Formula; Symmetry; System; Functional; Remark; Result; measured
indium aluminum nitride InAlN2; #156; carbon on the nitrogen site (C_N) (next to 1 Al and 3 In), 25% C substitution; r2SCAN+D3(BJ); -; calculated E_gap (HOMO-LUMO) 0.000 eV; -
Al6SbAs5; #157; (10-10) facet, 18.3 Å slab; SCAN; -; electron affinity 3.80 eV; -
CoPtPdNi intermetallic; #47; aluminum on the nickel site (Al_Ni), 25% Al substitution; DFT (PBE); -; "a 3.613 Å; length of lattice vector b 3.849 Å; c-axis lattice parameter 3.893 Å; doped-site bond distance d_avg, averaged over the 12 nearest neighbours 2.695 Å; relative variation of the volume per atom 1.031 %"; -
Cu3Ag; P4/mmm; Au substituting for Cu (site 1 of 2), under -2% of biaxial strain in the (001) plane, 16.7% Au; DFT (PBEsol); -; DOS near EF (about ±0.4 eV) 0.286 states/eV per atom; -
tin selenide SnSe2; #122; (110) facet, 22.3 Å slab; HSE06@PBE; -; electron affinity 4.83 eV; SnSe2 (P-3m1): electron affinity 5.18 eV (n-type)
lanthanum manganese arsenide LaMnAs; #129; (100) facet, 6.0 Å slab; DFT (PBE); doubtful: it includes the strain energy of another functional's geometry; E_surf 0.93 J m⁻²; -
calcium manganese germanide CaMn2Ge2; #139; (100) facet, 7.9 Å slab; DFT (r2SCAN); doubtful; work function Φ 3.90 eV; -
W2ReS6; Cm; sheet, 1 layer; PBE+D3(BJ); -; DOS near EF (about ±0.2 eV) 0.513 states/eV per atom; -
tungsten nitride WN; #186; titanium on the tungsten site (Ti_W), 25% Ti substitution; DFT (PBEsol); -; "a 2.969 Å; c-axis lattice parameter 6.101 Å; doped-site bond distance d_avg, averaged over the 4 nearest neighbours 1.914 Å; relative variation of the volume per atom 0.408 %"; -
ReO3-type WO3; -; neutral oxygen vacancy (V_O), O-rich limit, 32-atom supercell; DFT (PBEsol); doubtful: it includes the strain energy of another functional's geometry; formation enthalpy 3.33 eV; -
tungsten molybdenum silicide W2MoSi6; #21; (001) facet, 13.2 Å slab; DFT (r2SCAN); -; "mean nearest-neighbor separation 2.498 Å; slab thickness d between the centres of the outermost atoms 11.10 Å; minimum interatomic distance 2.434 Å"; -
In4Se3S; #8; -; PET-MAD-S 1.6+D3(BJ) (machine-learned potential); -; bulk modulus K 30 GPa; -
sodium tantalum niobium oxide Na2TaNbO6; #146; -; DFT (PBE); -; bulk modulus K 78 GPa; -
In2AlGaP2As2; #5; -; PBE+D3; doubtful: it includes the strain energy of another functional's geometry; InGaPAs–InAlPAs mixing energy (I212121 endmembers as reference) 1.324 meV atom⁻¹; -
L12-ordered Fe3Pd; -; -; r2SCAN+rVV10; -; "DOS near EF (about ±0.2 eV) 0.957 states/eV per atom; mean magnitude of the group velocity on the Fermi surface 3.046 10⁵ m/s; spin polarisation near the Fermi level -74.49 %; largest on-site spin moment 2.956 μ_B"; -
cadmium mercury zinc sulfide CdHgZn2S4; #156; manganese on the zinc site (Mn_Zn) (site 2 of 2), on 1 of 8 sublattice sites; HSEsol; -; "calculated max. energy gap near EF 1.670 eV; calculated E_gap (HOMO-LUMO) 1.670 eV; net spin magnetic moment per cell 5 μ_B; largest on-site spin moment 4.290 μ_B"; -